DFT results

crystal  symmetry  case  functional  remark  result
BiHf7Si7BO32  P-42m  (110) surface  HSE06, as a correction to r2SCAN+rVV10  -  HSE06 ionisation potential (IP) 8.87 eV; HSE06 electron affinity of the most stable surface 6.10 eV
triclinic Cd4GeSi3SbAs7(110) slab  P1, triclinic  against: TiO2  HSE06, as a correction to r2SCAN+rVV10  -  HSE06 ionisation potential (IP) 5.17 eV; electron affinity (EA) from the HSE06 hybrid functional 4.12 eV
Tb2GaAlO6  P21/c  (010) surface, against: GaN  HSE06, as a correction to r2SCAN  4f levels left out  HSE06 ionisation potential (IP) 7.76 eV; electron affinity (EA) from the HSE06 hybrid functional 0.89 eV
orthorhombic lanthanum tungsten oxide (La2WO6)  P212121, orthorhombic  (102) surface plane, against: GaAs  HSE06, as a correction to r2SCAN  about 0.5 eV more on a face of like energy  HSE06 ionisation potential (IP) 6.91 eV; electron affinity (EA) from the HSE06 hybrid functional 1.99 eV
Zn2SiO4-II(110) slab  -  -  HSE06, as a correction to r2SCAN+rVV10  about 1.3 eV less on a face of like energy  HSE06 ionisation potential (IP) 9.04 eV; electron affinity (EA) from the HSE06 hybrid functional 4.26 eV
triclinic bismuth chromium oxide (Bi2Cr5O18)  P1, triclinic  (10-2) surface plane  HSE06, as a correction to r2SCAN+rVV10  from the mean of two faces 0.3 eV apart  HSE06 ionisation potential (IP) 8.37 eV; HSE06 electron affinity of the most stable surface 5.35 eV
hexagonal rubidium bismuth selenide (RbBiSe2)  P63/mmc, hexagonal  (0001) surface plane  HSE06, as a correction to r2SCAN+rVV10  -  HSE06 ionisation potential (IP) 2.12 eV; electron affinity (EA) from the HSE06 hybrid functional 0.45 eV
Cd5Zn(OH)S5Cl  Pm  (001) surface  HSE06, as a correction to r2SCAN+rVV10  -  HSE06 ionisation potential (IP) 7.65 eV; HSE06 electron affinity of the most stable surface 5.20 eV